Calculated properties

Mg5Pt6In in Immm, (001) surface, 6.3 Å film
functional: r2SCAN
work function φ: 4.33 eV

Hf2TiS2Se4, Bi substituting for S in a sheet, 1 in 6
functional: r2SCAN+rVV10+SOC
remark: doubtful
work function φ: 5.36 eV

GaPdCaSr in Amm2, (1 1 0) surface, 10.7 Å film
functional: r2SCAN+SOC
work function φ: 3.04 eV

Pt2Co in I41/amd, (0 0 1) surface, 5.7 Å film
functional: PBEsol
work function φ: 5.38 eV

Co2CuSrF8 in Cmmm, (0 1 0) surface, 7.2 Å film
functional: PBEsol
work function φ: 5.63 eV

BaSi2 in P6/mmm, (10-11) surface, 8.7 Å film
functional: LDA
work function φ: 3.27 eV

Sn4AuNi in P4/mmm, (1 0 1) surface, 7.4 Å film
functional: HSE06
work function φ: 4.22 eV

Ti4CO in I41md, (1 1 0) surface, 9.9 Å film
functional: r2SCAN
work function φ: 3.38 eV